When monoclinic Al2 As1 Bi2 In1 (Cm) is calculated with r2SCAN meta-GGA, the lattice constant a is 14.65 Å, the lattice constant b is 4.401 Å, the lattice constant c is 6.262 Å, the density is 6.000 g/cm³, the mean distance to the nearest neighbour is 2.603 Å and the β of the conventional cell is 114.9 °.
We ran GGA-PBEsol on face-centered cubic nickel (at 3 GPa) and found that its lattice constant a is 3.447 Å, its density is 9.520 g/cm³, its mean distance to the nearest neighbour is 2.437 Å, its shortest distance from Ni to its first shell of neighbours is 2.437 Å, its longest distance from Ni to its first shell of neighbours is 2.437 Å and its change in volume is -1.370 %. Experimentally, Ni (Fm-3m) at ambient pressure has a density of 8906 kg/m³ (293 K). Experimentally, Ni (fcc, Fm-3m) at ambient pressure has a = 3.51 Å.
We ran PBE+D3(BJ) on monoclinic hafnium platinum selenide HfPtSe$_4$ (P2/m) (+3% biaxial strain in the (100) plane) and found that its lattice constant a is 5.699 Å, its lattice constant b is 3.855 Å, its lattice constant c is 6.294 Å, its density is 8.285 g/cm³, its mean distance to the nearest neighbour is 2.588 Å and its shortest distance from Hf to its first shell of neighbours is 2.670 Å.
We ran r2SCAN meta-GGA on cubic potassium hexabromoselenate (Fm-3m) and found that its lattice constant a is 10.49 Å, its density is 3.662 g/cm³ and its mean distance to the nearest neighbour is 2.830 Å. Experiment gives it a = 10.38 Å (K2PtCl6 type (J1_1)).
When tetragonal As1 Bi1 Ca1 Mn1 (I4/mmm) is calculated with GGA-PBE, the lattice constant a is 4.335 Å, the lattice constant c is 20.83 Å, the density is 6.429 g/cm³, the mean distance to the nearest neighbour is 2.871 Å, the shortest distance from Ca to its first shell of neighbours is 3.296 Å and the longest distance from Ca to its first shell of neighbours is 3.408 Å.
When tetragonal PZT 50/50 (I4mm) (+1% uniaxial strain along [001]) is calculated with GGA-PBE, the lattice constant a is 5.688 Å, the lattice constant c is 8.747 Å, the density is 7.621 g/cm³, the mean distance to the nearest neighbour is 2.049 Å, the shortest distance from Ti to its first shell of neighbours is 1.798 Å and the longest distance from Ti to its first shell of neighbours is 1.991 Å.
When NaIn3 (Pm-3m) is calculated with GGA-PBEsol, the lattice constant a is 4.605 Å, the density is 6.250 g/cm³ and the mean distance to the nearest neighbour is 3.256 Å.
We ran GGA-PBE on rhombohedral praseodymium chromium carbide Pr$_4$Cr$_3$C$_6$ (R-3m) and found that its lattice constant a is 5.522 Å and its lattice constant c is 22.82 Å.
When CuInSn2P4 (I-4) is calculated with GGA-PBEsol, the lattice constant a is 5.694 Å, the lattice constant c is 11.38 Å, the density is 4.856 g/cm³, the mean distance to the nearest neighbour is 2.372 Å, the shortest distance from Cu to its first shell of neighbours is 2.274 Å and the longest distance from Cu to its first shell of neighbours is 2.274 Å.
We ran GGA-PBEsol on monoclinic Fe-Pt-Ni compound FePt$_3$Ni$_2$ (P2/m) and found that its lattice constant a is 7.732 Å, its lattice constant b is 2.678 Å, its lattice constant c is 8.051 Å, its density is 16.11 g/cm³, its mean distance to the nearest neighbour is 2.608 Å and its β of the conventional cell is 110.3 °.
We ran GGA-PBEsol on hexagonal Co6 Ge5 Si1 Zr1 (P-6m2) and found that its lattice constant a is 4.979 Å, its lattice constant c is 7.657 Å, its density is 8.445 g/cm³ and its mean distance to the nearest neighbour is 2.405 Å.
We ran GGA-PBEsol on rhombohedral lutetium iron oxide LuFe$_2$O$_4$ (R-3m) (spins ferromagnetic) and found that its lattice constant a is 3.428 Å, its lattice constant c is 24.69 Å, its density is 6.952 g/cm³ and its mean distance to the nearest neighbour is 2.002 Å. Measurements on LuFe2O4 ((1,1)-type, R-3m) find a = 3.437 Å.